Simulation summary

Crystal; Symmetry; Case; Method; Remark; Result
HfTiWC2; R3m; -; HSEsol; -; volume 12.2 Å³/atom
ordered Mo0.5W0.5Si2; Cmmm; -; HSE06; -; formation energy -0.46 eV/atom
Ba3B2Hf3O12; P-62m; -; r²SCAN+D3(BJ)-ATM; -; electron effective mass 0.72 m_e
Ga6AlP3Bi4; R3m; -; PBEsol; -; formation energy -0.02 eV/atom
1T-HfS2; P-3m1; +1.5% shear strain between [1-100] and [11-20]; PET-OMAD-S+D3(BJ) (machine-learned potential); -; "energy relative to the unstrained cell 0.801 meV/atom; shear stress 0.856 GPa"
CuSiO3; Pmma; +3% uniaxial strain along [010], other dimensions held; HSE06+D3(BJ); not the ground state; magnetic moment 0.20 μB/atom
Sr2Ca4TeS5; C2; -; r²SCAN; -; "hole mass (harmonic mean over directions) 0.572 m_e; highest zone-centre vibration of the computed cell 255.1 cm⁻¹"
B7NP6; I-4m2; -; HSE06; -; formation energy -0.39 eV/atom